Simulation summary

Na4S3SeSr2 (space group Cm) by DFT (LDA) (remark: doubtful: it includes the strain energy of another functional's geometry) => energy relative to the composition-weighted average of SrNa2S2 and SrNa2Se2 in their P-3m1 forms 4.085 meV/atom